Within Boltzmann equation in r2SCAN, triclinic V2NiO6 (remark: without scattering by spins) is found to have a r2SCAN anisotropy ratio (max/min) of the lattice thermal conductivity κ_L at 300 K of 1.4, a lattice thermal conductivity along the least conductive direction at 300 K (r2SCAN) of 5.12 W/(m K) and an average lattice thermal conductivity at 300 K from the Boltzmann transport equation with r2SCAN of 6.27 W/(m K).

Within r²SCAN, the niobium chromium silicide NbCrSi (P-62m) is found to have a site magnetic moment (max.) of 2.36 μ_B, a magnetic polarization J of 0.58 T, an abs((N_↑ − N_↓)/(N_↑ + N_↓)) at E_F of 28 % and an energy by which FM order is favored over the best competing order of 44 meV per magnetic atom.

Within r2SCAN+U with the gap of HSE06, with independent particles, the strontium copper oxide Sr2Cu3O5 (Immm) is found to have an Im(ñ) of the film at 365 nm of 1.10 and a film refractive index at 365 nm of 2.67.

Y2GeO5 (C2/c) was studied in the Bethe-Salpeter equation (on r2SCAN's bands, from G0W0's gap), where its computed lowest dipole-allowed excitonic transition energy (using the G_0W_0 gap) equals 6.15 eV.

HfNF (P21/c) was studied in r²SCAN, where its G-modulus equals 61 GPa and its Young modulus equals 163 GPa.

Within r²SCAN, the rubidium antimonide RbSb (P212121) is found to have a largest eigenvalue of κ_lat (r2SCAN, phonon BTE, T = 300 K) of 0.45 W/(m K).

A (30-31)-oriented surface of scandium iron germanide ScFeGe (P-62m) was studied in r²SCAN, where its surface energy per unit area equals 1.7 J m⁻².

Within phonons at Γ and the response to a field (r2SCAN), the sodium indium sulfide NaInS2 (R-3m) is found to have a static relative permittivity supplied to AMSET of 13.8 and an effective POP energy of 37 meV.

the barium zinc oxide Ba3ZnO4 (Cmc21) (light: 250, lifetime: 1, gap: HSE06, bands: semilocal) was studied in AMSET (on r2SCAN's bands), where its μ_n in the cell equals 39.0 cm²/(V s) and its hole mobility in the cell equals 0.6 cm²/(V s).

the thulium tantalum carbide Tm2Ta2C3 (C2/m) was studied in r2SCAN, from the optical spectrum, where its intraband plasma frequency equals 3.41 eV.

Within r2SCAN+rVV10, the barium bismuth oxide Ba6Bi3O (Cmc21) is found to have a density ρ of 5.37 g/cc, a ΔE vs. competing phases of 120 meV per atom, a cohesive energy per atom of 3.78 eV atom⁻¹ and a DOS(E_F) of 0.28 per eV per atom.

Within r2SCAN, from the Fermi surface, the calcium hafnium nitride CaHf3N4 (R-3m) is found to have an average plasma frequency of 4.94 eV.

A (110)-oriented surface of löllingite (FeAs2) (spin-paired calculation) was studied in r²SCAN, where its surface energy per unit area equals 1.7 J m⁻².

USe2Br2 (P-1) was studied in r2SCAN+rVV10, where its magnetic moment equals 0.0 μB/atom.

Within HSE06, In3AsS6 (P-1) is found to have a smallest HSE06 direct gap between the first and second conduction bands near the band edge (up to 5 eV) of 0.68 eV.

ordered Mg0.4Cd0.6Se (Cmc21) (temperature: 300, mass of: Mg, mass: 112.4) was studied in Boltzmann equation in r2SCAN+rVV10, with Mg's mass set to 112.4, where its κ_l,avg (300 K, BTE, r2SCAN, mass of one element modified) equals 5.06 W/(m K), its lattice thermal conductivity along the most conductive direction at 300 K (BTE, r2SCAN, atomic mass of one element changed) equals 5.67 W/(m K), its lattice thermal conductivity along the least conductive direction at 300 K (BTE, r2SCAN, one element's atomic mass modified) equals 4.66 W/(m K), its κ_L,max/κ_L,min at 300 K (r²SCAN, BTE, mass of one element modified) equals 1.22, its direction-averaged κ_L at 300 K without isotope scattering (r2SCAN phonon BTE, modified atomic mass for one element) equals 5.16 W/(m K) and its average frequency-normalised phonon broadening at 300 K from Boltzmann transport in r2SCAN with a modified mass for one element equals 2.17 %.